Calculated properties

Q: What does DFT-LDA give for Ge1 Sb2 Te7 Y2 (space group P3m1) (under biaxial strain of -1.5% in the (0001) plane)?
A: The strain energy Es is 3.628 meV per atom and the mean in-plane normal stress in the tension-positive convention is -1.300 GPa.